Calculated properties

| Compound | Space group | System | Method | Remark | Substitution energy E<sub>sub</sub> [eV] |
|---|---|---|---|---|---|
| 2H-CSi | - | silicon-site aluminum, biaxial ε<sub>∥</sub> = -0.75% on (0001), doping level 1/18 | optB88-vdW | doubtful: it includes the strain energy of another functional's geometry | 1.36 |
| LaBN2 | P-1 | O substituting for N (site 5 of 6), 1 in 12 | SevenNet-l3i5+D3(BJ) (machine-learned potential) | - | -2.90 |
| Zr3Ti2Si3 | P63/mcm | Hf substituting for Ti, 1 in 8 | SevenNet-0 (machine-learned potential) | - | 0.26 |
| Ge3Si | R3m | In substituting for Ge (next to 4 Ge), 1 in 21 | WC | doubtful: it includes the strain energy of another functional's geometry | 0.83 |
| Mg<sub>2</sub>ZnO<sub>3</sub> (magnesium zinc oxide) | No. 15 | zinc-site indium, substituted fraction x = 1/6 | SevenNet-0 (machine-learned potential) | - | 1.92 |
| BInP<sub>2</sub> | No. 160 | indium-site mercury, substituted fraction x = 1/7 | r²SCAN | doubtful: it includes the strain energy of another functional's geometry | 0.75 |
| CdNa<sub>2</sub>O<sub>4</sub>Si | No. 20 | silicon-site germanium, substituted fraction x = 1/4 | r²SCAN | - | 3.65 |
| C15 HfW2 | Fd-3m | V substituting for W, 1 in 16 | r²SCAN | - | 0.01 |
| Sc2Al | P63/mmc | Si substituting for Al, 1 in 12 | r²SCAN | - | -0.52 |
| Ge<sub>5</sub>Ni<sub>8</sub>Si<sub>3</sub> | No. 6 | germanium-site bismuth (site 5 of 5), substituted fraction x = 1/10 | r²SCAN | doubtful: it includes the strain energy of another functional's geometry | 1.88 |
| In2GaAlAs4 | Pmm2 | Sn substituting for Ga, 1 in 4 | TPSS | doubtful: it includes the strain energy of another functional's geometry | 1.09 |
| Zr<sub>3</sub>TiO<sub>8</sub> (zirconium titanium oxide) | No. 42 | oxygen-site nitrogen (3-fold site), substituted fraction x = 1/16 | GGA-PBE | doubtful: it relaxed to a cell whose proportions differ from the given one's by over 8% | 5.02 |
| KLiTa2O6 | R3 | Ba substituting for K, 1 in 4 | GGA-PBEsol | doubtful | -1.51 |
| MoN (molybdenum nitride) | No. 194 | nitrogen-site phosphorus, substituted fraction x = 1/16 | GGA-PBE | doubtful: it includes the strain energy of another functional's geometry | 1.73 |
| Ga<sub>2</sub>NP | No. 115 | nitrogen-site oxygen, substituted fraction x = 1/8 | GGA-PBE | doubtful: it includes the strain energy of another functional's geometry | -2.15 |
| TaNb<sub>3</sub>N<sub>4</sub> (tantalum niobium nitride) | No. 187 | niobium-site hafnium, substituted fraction x = 1/9 | GGA-PBEsol | doubtful | -0.37 |
| pyrite FeS2 | Pa-3 | Ir substituting for Fe, 1 in 8 | GGA-PBE | - | 0.58 |
| Al4Sb3As | P-43m | Si substituting for Al, 1 in 16 | r²SCAN | doubtful: it includes the strain energy of another functional's geometry | 1.91 |
| GaInPSb | No. 160 | indium-site zinc, substituted fraction x = 1/7 | WC | doubtful: it includes the strain energy of another functional's geometry | -0.14 |
| fluorite-type NiSi<sub>2</sub> | - | nickel-site cobalt, substituted fraction x = 1/8 | DFT-LDA | - | -0.74 |
| TaNbN<sub>2</sub> (tantalum niobium nitride) | No. 51 | niobium-site lead, substituted fraction x = 1/8 | GGA-PBE | - | 6.35 |
| Ga<sub>4</sub>Se<sub>3</sub>Te | No. 156 | tellurium-site chlorine, substituted fraction x = 1/4 | MACE-MPA-0+D3(BJ) (machine-learned potential) | - | -0.93 |
| fluorite-type LuH2 | Fm-3m | Ta substituting for Lu, 1 in 8 | r2SCAN+SOC | - | 2.09 |
| Ti<sub>4</sub>GaAlC<sub>2</sub> (titanium gallium aluminum carbide) | No. 187 | carbon-site silicon, substituted fraction x = 1/8 | GGA-PBEsol | - | 3.55 |